PET-OMat-S (machine-learned potential) predicts that Ru4FeGa5 [P4/mmm] has a frequency of the lowest Γ-point optical mode (negative values denote imaginary frequencies) of 55.13 cm^-1. DFT (PBEsol) predicts that TcCuF6 [R-3] ((0001) in-plane biaxial strain of -0.75%) (remark: doubtful: the average over energy may be far from the value at the Fermi level itself, and can even change the other way) has a DOS near E_F (about ±0.2 eV) of 1.504 states/eV per atom. PBEsol+DMFT gives CrTa2Se4 [C2/m] (using the HfTa2Se4 cell parameters) a largest lasting magnetic moment of any d shell in the paramagnetic regime of 4.170 Bohr magnetons and a maximum equal-time d-shell moment of 4.279 Bohr magnetons. AM05 predicts that Ru4AgGa5 [P4/mmm] has a calculated energy band gap of 0.00 eV. DFT (LDA) predicts that TaAu3 [Pmmn] has a DOS near E_F (about ±0.4 eV) of 0.398 states/eV per atom. hybrid DFT (HSE06) gives CoPtPd2Si5 [P3m1] (+1.5% axial strain in the [0001] direction) a volume per atom of 15.1 Å3/atom. GW (G0W0@HSE06) gives K3Ag3SbAs [R3m] (pressurized to 1.5 GPa) an E_onset (α = 10 μm⁻¹) of 2.355 eV, an optical reflectivity at a wavelength of 589 nm of 31.01 %, a refractive index n (λ = 589 nm) of 3.478, a k (589 nm) of 0.337, a refractive index n (λ = 193 nm) of 1.047 and a k (193 nm) of 1.513. DFT (r2SCAN) gives MnGe [P213] (-2% biaxial strain in the (111) plane) (remark: doubtful) a total energy per atom referenced to zero strain of 7.127 meV/atom and a mean in-plane normal stress in the tension-positive convention of -4.228 GPa.